* MgCdBe2Te4 (space group P3m1): HSE B_0 46 GPa
* Ba2WTiO6 (space group Fm-3m): GGA-PBEsol B_0 186 GPa
* In4NP2As (space group Pm): GFN1-xTB (tight binding) B_0 62 GPa
* AuPt5 (space group C2/m), P = 16 GPa: MACE-MPA-0 (machine-learned potential) B_0 306 GPa
* TiAgCuAl (space group F-43m): PET-OMat-S (machine-learned potential) B_0 122 GPa
* SiGe (space group I-4), keeping the SiSn lattice: PET-OMAD-S (machine-learned potential) B_0 23 GPa
* Ba3SSe2 (space group Immm): PET-OMAD-S (machine-learned potential) B_0 40 GPa
* Fe3Pt4Ga (space group Pmmm): GGA-PBEsol B_0 223 GPa
* Sn3CuAg2 (space group R-3c): HSE B_0 69 GPa
* Zr6C3N2 (space group C2/m): MACE-MPA-0 (machine-learned potential) B_0 200 GPa
* IrAlO4 (space group Pmmm), Pmmm configuration, 50% heteroatomic pairs: GGA-PBEsol B_0 248 GPa
* Cd3Hg2Se5 (space group Imm2): SevenNet-0+D3(BJ) (machine-learned potential) B_0 49 GPa
* rubidium oxide (space group Pnma), keeping the K2O lattice: GGA-PBEsol B_0 56 GPa
* CaRh3Sn2 (space group P6/mmm): PET-MAD-S 1.6 (machine-learned potential) B_0 113 GPa
* ZrTiS4 (space group C2/m): rev-vdW-DF2 B_0 40 GPa
* Fe4Co8Ga3Si (space group Pm-3m): PET-OMat-S (machine-learned potential) B_0 192 GPa
* NbMoCo8Al2 (space group P3m1): GGA-PBEsol B_0 238 GPa
* TaSi3C4 (space group Amm2): SevenNet-0 (machine-learned potential) B_0 186 GPa
* Co5Ni3Pd2 (space group Amm2): EAM (force field) B_0 168 GPa
* Sc2SbTe (space group R-3m): GGA-PBEsol B_0 70 GPa
* BaRhIrSn2 (space group I-4m2): PET-OMAD-S (machine-learned potential) B_0 76 GPa
* ThCu2P2 (space group P-3m1): MACE-MPA-0 (machine-learned potential) B_0 99 GPa
* Ni2Co4Al3 (space group P-3m1): EAM (force field) B_0 148 GPa
* YGeTaO6 (space group P312): SevenNet-l3i5 (machine-learned potential) B_0 153 GPa
* scandium arsenate (space group P21/c): SevenNet-l3i5 (machine-learned potential) B_0 174 GPa
* PtAs (space group P63/mmc): r²SCAN B_0 157 GPa
* tantalum pentoxide (space group C2/m): HSE06+D3(BJ) B_0 229 GPa
* Sc4RuCo (space group I422), at 4 GPa: HSEsol B_0 117 GPa
* BaIn6Pb2 (space group P4/mmm): GGA-PBEsol B_0 30 GPa
* SrAgSn (space group P-62m): GGA-PBEsol B_0 49 GPa
* CoTiF6 (space group Fm-3m): MACE-MPA-0 (machine-learned potential) B_0 82 GPa
* ScTi2MnO6 (space group R3): SevenNet-l3i5 (machine-learned potential) B_0 169 GPa